Simulation summary

DFT-PBE run on Ge2 Sc2 Te5 (P3̄m1, #164) finished: me* = 0.47 m₀
PW91 run on phenacite-type germanium nitride finished: me* = 0.24 m₀
DFT-PBE run on Pb2SSe (P3m1) finished: me* = 0.29 m₀
DFT-PBEsol run on Ge3 N8 Si1 Sn2 (Cm, #8), -1.2% strain applied along the [001] axis finished: me* = 0.18 m₀
PBEsol+D3 run on MgCd2Zn3O6 (C222), +1% biaxial strain in the (010) plane finished: me* = 0.12 m₀
DFT-PBEsol run on W3S5Se, sheet, +0.75% uniaxial strain along a shortest lattice vector finished: me* = 0.31 m₀
LDA (VWN) run on WMoTe4 (P-6m2) finished: me* = 0.47 m₀
DFT-PBE run on H3 O3 Y1 (P6₃/m, #176), constrained to the PrH₃O₃ lattice finished: me* = 0.54 m₀
MS2 run on RbLaO2 (R-3m) finished: me* = 0.66 m₀
DFT-PBE run on geikielite (magnesium titanate) (R3̄, #148), -1% strain applied along the [112̄0] axis (remark: doubtful: the k-points may have missed a band edge, or a crossing of bands) finished: me* = 3.44 m₀
TPSS run on ZrSi7C8 (Pm) finished: me* = 0.44 m₀
DFT-PBE run on FeCl3, sheet (remark: doubtful) finished: me* = 2.24 m₀
DFT-PBEsol run on Li2TaNbO6 (R3), +3.6% shear strain between [0001] and [1-100] (remark: doubtful) finished: me* = 2.97 m₀
DFT (LDA) run on Cd1 O2 Sn1 (P4/nmm, #129) finished: me* = 0.51 m₀
MS2 run on Ga₂O₃ (gallium(III) oxide) (R3̄c, #167), constrained to the Sc₂O₃ lattice finished: me* = 0.11 m₀; vs experiment: Ga2O3 (β, C2/m): electron mass = 0.284 m_e (single crystal, 300 K, isotropic, no detectable anisotropy, n-type, optical Hall effect)
DFT (r2SCAN) run on Hf1 O6 Pb2 Zr1 (I4mm, #107), (110) in-plane biaxial strain of -2% finished: me* = 0.31 m₀
DFT (LDA) run on tetragonal stannous fluoride, +4.5% strain applied along the [001] axis finished: me* = 0.64 m₀
DFT (r2SCAN) run on BaGeO2, sheet finished: me* = 1.16 m₀
optB88-vdW run on S3 Se1 Sn2 (P3m1, #156), (0001) in-plane biaxial strain of +0.5% finished: me* = 0.35 m₀
DFT (r2SCAN) run on Sc5InN6 (P2/m) finished: me* = 0.32 m₀
DFT (r2SCAN) run on As6 B5 Ga1 (Pmm2, #25) finished: me* = 0.29 m₀
DFT-PBEsol run on Al2 In3 N7 Sc2 (R3m, #160), +1.5% strain applied along the [0001] axis finished: me* = 0.50 m₀
DFT (r2SCAN) run on Al1 B1 In1 N3 (P3m1, #156) finished: me* = 0.28 m₀
DFT-PBEsol run on Mg1 O4 Zn3 (P3m1, #156) finished: me* = 0.20 m₀
vdW-DF-cx run on SrLaGaO₄ (strontium lanthanum gallate) (I4mm, #107), +1.5% (110) biaxial strain, out-of-plane dimension fixed finished: me* = 0.80 m₀
SCAN run on h-boron nitride, +3% (0001) biaxial strain, out-of-plane dimension fixed finished: me* = 0.52 m₀
DFT-PBE run on Mg1 O6 Zn5 (P3m1, #156), (0001) in-plane biaxial strain of +1% finished: me* = 0.18 m₀
SCAN run on Al1 Ga1 O6 Sc2 (Cm, #8) finished: me* = 0.62 m₀
DFT-PBE run on HInO2 (Pmn21), +3% uniaxial strain along [001] finished: me* = 0.24 m₀
DFT (LDA) run on Br1 F4 P1 (P4/nmm, #129), constrained to the PF₄I lattice finished: me* = 0.72 m₀
DFT (LDA) run on O8 Ti3 Zr1 (C222, #21), +3% strain applied along the [001] axis finished: me* = 0.60 m₀
GLLB-SC run on Ag1 S2 Y1 (R3̄m, #166), constrained to the KYS₂ lattice finished: me* = 0.27 m₀